DFT results

compound	space group	case	functional	remark	result
hexagonal AsLa₂Pd₂Si	P6̄m2	(112̄0) face, slab thickness = 10.7 Å	r²SCAN	-	work function 3.69 eV
Ti7PtC5	R-3m	middle pair	GFN1-xTB (tight binding)	doubtful: it includes the strain energy of another functional's geometry	interaction energy of the pair (negative for attraction) -0.932 eV